Calculated properties

Compound; System; Functional; Remark; Transition level above valence band of amorphous Si3N4 (+1/-1) [eV]
interstitial B near the interface of SiO2 on Si3N4; 1.1 Å into the amorphous Si3N4 from interface 2, bonded to 1 N + 2 O at charge +3, bonded to 1 N + 1 O + 1 Si at charge -1; HISS; "one site in one model; includes a wider rearrangement of the stack; not converged with the cell's size; the same calculation in HSE06 missed its lab check"; 2.58